DFT results

At the r2SCAN+U+rVV10 level, MnMoCl5 [C2221] shows a net spin moment of 0.00 μB per atom. According to DFT (r2SCAN), rhombohedral RbLa(CO₃)₂ [R3̄m, No. 166] has a net spin moment of 0.00 μB per atom. At the r2SCAN+D4 level, tetragonal PCl₉ [P4̄2₁m, No. 113] shows a net spin moment of 0.00 μB per atom. At the r2SCAN+rVV10 level, tetragonal Cs₂AlBr₅ [I4/mcm, No. 140] shows a net spin moment of 0.00 μB per atom. At the DFT (r2SCAN) level, tetragonal BaLaCo₄As₄ [P4/mmm, No. 123] (remark: the magnetic order is undecided) shows a net spin moment of 0.00 μB per atom. At the DFT (r2SCAN) level, monoclinic BaAg₂SnSe₄ [P2/c, No. 13] shows a net spin moment of 0.00 μB per atom. At the DFT (r2SCAN) level, tetragonal Ba₃TiO₅ [I4/mcm, No. 140] shows a net spin moment of 0.00 μB per atom. According to DFT (PBE), orthorhombic K₂CuAs [Cmcm, No. 63] has a net spin moment of 0.00 μB per atom. At the DFT (r2SCAN) level, orthorhombic BaRhO₃ [Cmcm, No. 63] (remark: the magnetic order is undecided) shows a net spin moment of 0.20 μB per atom. According to r2SCANh, orthorhombic CdPdO₂ [Pmna, No. 53] has a net spin moment of 0.00 μB per atom. According to DFT (r2SCAN), tetragonal GdRhPd₅Bi [P4/mmm, No. 123] has a net spin moment of 0.00 μB per atom. According to DFT (r2SCAN), Yb2U7O3N6 [I4/mmm] (remark: the magnetic order is undecided) has a net spin moment of 0.00 μB per atom. At the HSEsol level, hexagonal LiBeSb [P6₃mc, No. 186] shows a net spin moment of 0.00 μB per atom. At the r2SCAN+rVV10 level, hexagonal BaAgSb [P6₃/mmc, No. 194] shows a net spin moment of 0.00 μB per atom. At the DFT (r2SCAN) level, TmRe [Pm-3m] (remark: 4f moments left out) shows a net spin moment of 0.60 μB per atom. According to r2SCAN+U, monoclinic MgFeMo₂O₈ [C2/m, No. 12] (remark: the magnetic order is undecided) has a net spin moment of 0.33 μB per atom.